PET-OMat-S (machine-learned potential) gives Fe$_{3}$Ir$_{2}$Ni$_{3}$Pt$_{4}$ (space group P2/m) a cell volume per atom of 13 Å^3/atom.